| Crystal | Space group | Case | Functional | Remark | Total magnetic moment per atom [μB/atom] |
|---|---|---|---|---|---|
| Ni$_2$Mo$_3$O$_8$ | P6$_3$mc | -1% [0001] uniaxial strain | SOGGA | doubtful: a label or description may not fit the structure that was computed | 0.30 |